[r²SCAN+rVV10] Ra2ZnAs2 in No. 72: net magnetic moment μ = 0.00 μB per atom
[r2SCAN] CuNbMoS4 in No. 6: net magnetic moment μ = 0.00 μB per atom
[HSE06] Cu4AuSc5O10 in R-3m: net magnetic moment μ = 0.00 μB per atom
[r²SCAN+rVV10] Na3AlTe3 in No. 15: net magnetic moment μ = 0.00 μB per atom
[r²SCAN+rVV10] KNaRu2As2 in No. 99: net magnetic moment μ = 0.00 μB per atom
[r2SCAN] ScZr2Si4Te2 in No. 139: net magnetic moment μ = 0.00 μB per atom
[r2SCAN] MnNiZn in No. 107: net magnetic moment μ = 1.44 μB per atom
[PBE] LiBaPdGe in No. 11: net magnetic moment μ = 0.00 μB per atom
[r2SCAN] Pb8Zn3F22 in No. 14: net magnetic moment μ = 0.00 μB per atom
[r2SCAN] cubic K2SiH6: net magnetic moment μ = 0.00 μB per atom
[r2SCAN] Ag3Cd2 in P-3m1: net magnetic moment μ = 0.00 μB per atom
[r2SCAN] RbBr2F in P4/mmm: net magnetic moment μ = 0.00 μB per atom
[r²SCAN+rVV10] Y4C2PI in R-3m: net magnetic moment μ = 0.00 μB per atom
[r2SCAN] Th3Rh in Cmcm: net magnetic moment μ = 0.00 μB per atom
[r2SCAN] ReRh2Ir in No. 99: net magnetic moment μ = 0.00 μB per atom
[r2SCAN] BaIrB in No. 194: net magnetic moment μ = 0.00 μB per atom
[optB86b-vdW] InSbO4 in I41md: net magnetic moment μ = 0.00 μB per atom
[r2SCAN] AcGaGe in P3m1: net magnetic moment μ = 0.00 μB per atom
[r2SCAN] Li2VO2 in No. 164: net magnetic moment μ = 0.00 μB per atom
[r2SCAN] corderoite (Hg3S2Cl2) in No. 199: net magnetic moment μ = 0.00 μB per atom
[r2SCAN] BaYPt2 in No. 59: net magnetic moment μ = 0.00 μB per atom
[r²SCAN+rVV10] KPtGe2As in No. 107: net magnetic moment μ = 0.00 μB per atom
[r²SCAN+U] LaCoO3 in R-3c: net magnetic moment μ = 0.00 μB per atom [experiment: LaCoO3 (perovskite, pseudocubic): saturation moment per atom = 0.7 μB (10 K, per Co, at 25 kOe in plane; epitaxial film, tensile-strained on SrTiO3/Si(100), SQUID magnetometry)]
[r2SCAN] CsTaNbS4 in Pm: net magnetic moment μ = 0.00 μB per atom
[r²SCAN+U] CoV2O7 in No. 148: net magnetic moment μ = 0.00 μB per atom
[r2SCAN] Ti3CuAl8 in No. 123: net magnetic moment μ = 0.00 μB per atom
[r2SCAN] FeB-type HfSi: net magnetic moment μ = 0.00 μB per atom
[r²SCAN+rVV10] K2AgVSe4 in No. 70: net magnetic moment μ = 0.00 μB per atom
[PBEsol] CeTaC2 in Pnma: net magnetic moment μ = 0.00 μB per atom
[r²SCAN+D4] ZnPoO3 in No. 99: net magnetic moment μ = 0.00 μB per atom
[r²SCAN+rVV10] CdTeO4 in No. 14: net magnetic moment μ = 0.00 μB per atom
[r²SCAN+rVV10] AuCl in I41/amd: net magnetic moment μ = 0.00 μB per atom